- polar orthorhombic (Pca21) HfO<sub>2</sub> with Na on 6.25% of the cation sites and compensating vacancies on 4.69% of the O sites, zero stress, one Hf<sub>30</sub>Na<sub>2</sub>O<sub>61</sub> SQS supercell, coherent switching, oxygen moving across the cation planes, Pbcm pathway: DFT-r2SCAN (remark: the same calculation in r2SCAN+rVV10 missed its lab check; real films switch at far lower fields) intrinsic coercive field from the maximum slope of the switching path, forward 24.8 MV/cm, E<sub>c</sub> (intrinsic, max. path slope, backward) 19.8 MV/cm
- an O vacancy with 2 N in place of 2 O beside it near the interface of amorphous Al2O3 on amorphous InGaZnO4, 2.4 Å into the amorphous InGaZnO4 from interface 1: HISS (remark: one site in one model; involves a charge at which two N have bonded as N2 or its anion; a nearby site is lower; a lower state of another sort isn't counted; the defect moves or rebonds away from this site; includes a wider rearrangement of the stack; the same calculation in HSE06 missed its lab check) Fermi level above the amorphous InGaZnO<sub>4</sub> VBM at which charge states +5 and +4 have equal formation energy 2.24 eV
- Ga-Zn-O in the amorphous phase (Ga:Zn at. ratio 1:1), Zn atom (bonded to 4 O; 3.87 Å from the defect) at an O vacancy holding one H (charge -1; as H on metal; the missing O was bonded to 2 Ga and 1 Zn; nearest metals Ga at 1.9 Å, Zn at 2.1 Å, Ga at 2.6 Å, Zn at 3.0 Å and Zn at 3.1 Å): DFT-r2SCAN (remark: not checked against measurements; a learned potential made the glass; metals trap two of the electrons; without the cell's charged background, about 0.2 eV higher per unit of positive charge; with the core hole its sign may differ) ΔE<sub>B</sub>(Zn 1s, initial state) with respect to the pristine-film Zn average 0.35 eV, initial-state ΔBE(Zn 1s) vs. the same atom without the defect -0.06 eV
- the aqueous cleavage of the In-P bond of In(OH)2(H2O)-PH2 (a cluster model of InP) by water, 1 further explicit water, in pure water, hydrolysis: r2SCAN-D4/SMD//B3LYP-D4 (remark: this method missed its lab check; includes the metal's uptake of water; the metal may hold too few waters) Gibbs free energy of the product complex relative to the separated reactants at 25 °C 32.9 kJ mol⁻¹
- amorphous Si<sub>3</sub>N<sub>4</sub> terminated with 4.3 F and 4.3 NH per nm², C atom (in CO; bonded to O, and to N and Si of the surface) of reacted CO (inserted into a surface Si-N bond), coverage = 0.86/nm2: r2SCAN on r2SCAN+rVV10 geometries (remark: one small patch, and a learned potential made the glass; the surface is metastable, as it has a lower form; other products may be lower) Bader charge on C in the ground state 0.84 e
- gaseous Sc(OH)(OiPr), name: hydroxo(isopropoxo)scandium: ωB97M-V//ωB97X-D3(BJ) (remark: not checked against measurements) electron affinity E(optimized neutral) − E(optimized anion) 0.67 eV
- In-Zn-O in the amorphous phase (In:Zn at. ratio 1:3), O atom (bonded to 2 In and 2 Zn; 3.21 Å from the defect) at an O vacancy (charge 0; the missing O was bonded to 2 In and 1 Zn; nearest metals Zn at 1.2 Å, In at 1.9 Å, In at 2.1 Å, Zn at 3.2 Å and Zn at 3.4 Å): DFT-r2SCAN (remark: such values missed their lab check; a learned potential made the glass) ¹⁷O quadrupolar coupling constant C_Q -3.27 MHz, asymmetry parameter η of the electric field gradient tensor 0.72
- indium(III) phosphide, P interstitial (P<sub>i</sub>), charge 0, Cs symmetry, local vibrational mode: the highest of 3 found about its light atoms, mainly a stretch of P-P: PBEsol at r2SCAN's lattice harmonic wavenumber for a supercell of 64 lattice sites with single-k-point sampling 478 cm-1
- Ru(0001) surface with a monolayer of hydrogen adsorbed at fcc hollow sites, surface Ru atom (bonded to 2 H and 9 Ru; level with the adsorbate-free surface's top heavy atom) beside reacted SiH2(NHtBu)2 (turned into C8H23N2Si (with H from the slab, on Ru)), coverage = 0.63/nm2: r2SCAN ΔSCF on r2SCAN+rVV10 geometries (remark: its lab check passed, but had no case like this; other products may be lower) E<sub>B</sub>(Ru 3d5/2) (E<sub>F</sub> = 0, calibrated to one experimental line) 279.65 eV, ruthenium 3d5/2 core-electron binding energy shift (ΔCEBE) from the same level in the substrate -0.35 eV, ΔBE_initial(Ru 3d5/2) vs. substrate peak -0.27 eV, final-state component of the Ru 3d5/2 CLS (referenced to the substrate line) -0.08 eV
- (Li, Hf) co-doped layered hexagonal AlN with 8.33% Li and 16.7% Hf on the cation sites, layers held flat, relaxed lattice parameters and positions (zero stress), one Al<sub>36</sub>Hf<sub>8</sub>Li<sub>4</sub>N<sub>48</sub> SQS, no configurational averaging: DFT-PBEsol (remark: not checked against measurements) relative energy with respect to the wurtzite phase 67.1 meV per formula unit
- 4H-silicon carbide, pair made of a Cl atom occupying a C lattice site and a B atom occupying a Si lattice site (ClC–BSi), 4H host, complex of charge 0 spanning the C site (4 Si atoms 1.88–1.90 Å away) and the Si site (4 C atoms 1.88–1.89 Å away): DFT-r2SCAN (remark: such values missed their lab check) C 1s BE(defective) − BE(pristine), initial state only, 2-atom mean for the lower-valued of 2 kinds of site at 2.1 Å from the defect centre 0.17 eV, initial-state C 1s core-level binding energy shift relative to the pristine crystal for an atom 2.1 Å from the defect center (higher value of 2 inequivalent site types at that distance) 0.22 eV, initial-state C 1s core-level binding-energy shift relative to the perfect crystal, averaged over 2 atoms 3.3 Å from the defect center 0.39 eV, initial-state C 1s core-level binding-energy shift relative to the perfect crystal (single atom 3.9 Å from the defect center, lower value of the 2 inequivalent sites at that distance) 0.35 eV, initial-state C 1s core-level binding energy shift relative to the pristine crystal for an atom 3.9 Å from the defect center (higher value of 2 inequivalent site types at that distance) 0.43 eV, C 1s binding energy shift relative to defect-free bulk in the initial-state approximation (single atom 4.1 Å from the defect centre) 0.39 eV
- o-phase Hf<sub>0.5</sub>Zr<sub>0.5</sub>O<sub>2</sub>(100) on an amorphous SiO<sub>2</sub> layer, Si atom (bonded to 4 O at 1.59 to 1.82 Å; 2.9 Å from the defect's centre; 6.1 Å into the amorphous SiO2 from the other interface) at an O vacancy (charge +2; 4.6 Å into the amorphous SiO2 from the interface) in a stack: HSE06 ΔSCF (remark: atoms' shifts narrowly missed their lab check; one small model of the interface; the alloy is an ordered stand-in; atoms move off their sites; the frozen core made Si's shifts 12% too large in test molecules; not converged with the cell's size) Si 2p core-electron binding energy shift (ΔCEBE), zeroed at the interior average of the amorphous SiO<sub>2</sub> film without the defect 1.54 eV
- thermal ALD of Ir on Ir(100) from Ir(hfac)(CO)2, then B2H6, doses: 10 Pa for 2 s then 100 Pa for 10 s, with 5 s purges, hfac: hexafluoroacetylacetonate: a mean-field microkinetic model on rev-vdW-DF2 (worse than guessing on published processes) (remark: this model missed its lab check; the model has no sink for the precursor's carbon, so any that stays limits growth; saturation is unsure, as dense layers rebuild the surface; no growth of Ir, with solid B favoured; that may be false, as this functional puts deposition too far uphill) net number of Ir atoms deposited per unit area per cycle at 100 °C 0.00 atoms/nm², net number of Ir atoms deposited per unit area per cycle at 200 °C 0.00 atoms/nm², net number of Ir atoms deposited per unit area per cycle at 300 °C 0.00 atoms/nm², net number of Ir atoms deposited per unit area per cycle at 400 °C 0.00 atoms/nm²
- In-Ga-O in the amorphous phase (In:Ga at. ratio 1:1), Ga atom (bonded to 5 O; 2.42 Å from the defect) at interstitial H (charge -1; as a hydroxyl; nearest metals In at 2.4 Å, Ga at 2.4 Å, Ga at 2.5 Å, Ga at 2.8 Å and Ga at 3.1 Å): HSE06 on r2SCAN geometries (remark: such values missed their lab check; a learned potential made the glass; it may ionize in a larger cell; metals trap two of the electrons, and in HSE06 such forms are almost never as stable as charge +1) NQCC C_Q for Ga-71 14.2 MHz
- clean W(110) surface, band of the W-C stretch of CH bonded to two C and W (mixed with the skeletal bend at CH bonded to two C and two W; skeletal bend at CH bonded to two C and W; the lower in wavenumber of 2 such; one mode per cell) at the reacting site after the step aniline → NHPh* + H* (aniline dissociates at a bond to H), 1.1 nm² per periodic cell: rev-vdW-DF2 (remark: such values missed their lab check in r2SCAN+rVV10; the product may have lower forms) harmonic frequency 464 cm-1
- amorphous oxide with a metal composition of In:Ga:Zn = 3:2:1, O atom (bonded to 1 In and 2 Ga; 2.62 Å from the defect) at an O vacancy holding one H (charge -1; as H on metal; the missing O was bonded to 2 In and 2 Ga; nearest metals Ga at 1.7 Å, Ga at 1.9 Å, In at 2.9 Å, In at 3.4 Å and In at 3.4 Å): HSE06 on r2SCAN geometries (remark: such values missed their lab check; a learned potential made the glass; it may ionize in a larger cell; metals trap two of the electrons, and in HSE06 such forms are almost never as stable as charge +1; includes a lasting rearrangement of the glass) ¹⁷O quadrupolar coupling constant C_Q 6.12 MHz